[DFT (LDA)] antiparallel heterostructure with MgCl2 as the upper layer and HfS2 as the lower layer, at the midpoint of the AbC AcB to AbC BaC sliding path, site letters run upward, cations lowercase and anions uppercase, layers constrained to equal in-plane lattice constants (remark: not checked against measurements): E − E(AbC AcB) = 14.96 meV per unit cell, d_int (distance between the layers' facing atomic planes) = 3.068 angstrom, Δφ (electrostatic potential in vacuum, above minus below) = 107.3 mV